Calculations on rhombohedral Bi₂Sb₂S₃ [R3̄m, rhombohedral] with r²SCAN+rVV10 yield a bulk modulus of 36 GPa.